RuAl (CsCl prototype), Σ5 (310)[001] symmetric tilt GB, Ta on Al site, Γ = 1/0.84 atoms/nm² | DFT-r2SCAN (remark: not checked against measurements) | solute binding energy at the most stable site relative to a substitutional site in bulk RuAl, negative if bound: 0.32 eV